First-principles data

According to r2SCAN meta-GGA, the (111) surface of BaSr2Ca in Fm-3m (ending in Ba over Sr) has a WF of 2.26 eV. According to HSE06 hybrid DFT, a substitutional arsenic impurity at the selenium site (AsSe) in CuP₂Se in Pbca, #61 has an acceptor level (0/-) above Ev of 0.67 eV and an acceptor level (0/-) below Ec of 0.79 eV. According to r²SCAN+rVV10, the (010) surface of LiGaBr4 in P21/c (ending in 2 Br (out of GaBr3) over GaBr (out of GaBr3), Br, Li, Li, Br and GaBr3, from the bulk band edges) has a CBM depth below vacuum of 3.59 eV. At the r2SCAN meta-GGA level, a random alloy of MgTi0.25Ge0.75O3 in R-3 shows a ΔH_mix of 11.6 meV atom⁻¹, a solid-solution interaction parameter W of 0.310 eV per shared site, a density of 4.69 g cm⁻³ and a V/V_Vegard − 1 of 0.1 %.